the reaction Ru(chd)(CO)3* → Ru(chd)(CO)2* + CO* on Ru(0001), chd: 1,3-cyclohexadiene | RPBE//rev-vdW-DF2 (remark: this method puts whole depositions too far uphill) | energy of reaction with all species adsorbed separately -0.77 eV